Calculated properties

surface reaction CH₂NH₂_ads → CHNH₂_ads + H_ads on single-crystal Mo(110)
functional: RPBE//rev-vdW-DF2
remark: not checked against measurements
reaction energy (each species adsorbed separately): -0.28 eV